{"formula": "Mg3TcN4", "sg": "#31", "xc": "r²SCAN", "mean atoms-in-molecules (AIM) basin volume for Mg [Å³]": 5.4, "mean atoms-in-molecules (AIM) basin volume for Tc [Å³]": 12.2, "mean atoms-in-molecules (AIM) basin volume for N [Å³]": 18.4}
{"formula": "Lu3AlO6", "sg": "Cmc21", "xc": "r2SCAN + SOC", "spin-splitting energy ΔE (VB) [meV]": 5, "conduction-band spin splitting [meV]": 0.00}
{"formula": "EuCuTeF", "sg": "P4/nmm", "xc": "r²SCAN", "energy separation to the next valence band of the same spin [eV]": 0.00, "energy spacing ΔE between the α- and β-spin valence-band tops [eV]": 0.88}
{"formula": "RbIn(CO3)2", "sg": "#148", "xc": "HSE06", "computed lowest direct bandgap [eV]": 5.94, "computed Eg (with SOC) [eV]": 5.34}
{"formula": "C17H16O", "sg": "P21", "xc": "HSE06", "computed lowest direct bandgap [eV]": 4.16, "computed Eg (with SOC) [eV]": 4.14}
{"formula": "La3Ce2ThP6", "sg": "C2/m", "xc": "r2SCAN+rVV10", "magnitude of the spin contribution to the cerium magnetic moment in the presence of SOC [Bohr magnetons]": 0.86, "total spin mag. moment incl. SO coupling [μB per formula unit]": 1.76}
{"formula": "Y3Te2S2", "sg": "#12", "xc": "r2SCAN+rVV10", "Y 4d projected DOS at the Fermi level (states/eV per Y atom)": 0.50, "Te 5s projected DOS at the Fermi level (states/eV per Te atom)": 0.001, "Te 5p projected DOS at the Fermi level (states/eV per Te atom)": 0.058, "S 3p projected DOS at the Fermi level (states/eV per S atom)": 0.040}
{"formula": "LaCuPBr", "sg": "#166", "xc": "r2SCAN+rVV10 shifted to the HSE06 gap", "computed absorption onset relative to the band gap [eV]": 0.36, "threshold energy for direct absorption of 10 per micrometer [eV]": 2.22, "absorption coefficient at 589 nm from direct transitions [per μm]": 6.7, "η_max of an ideal 0.5 μm thick solar cell (direct transitions only) [%]": 20.3}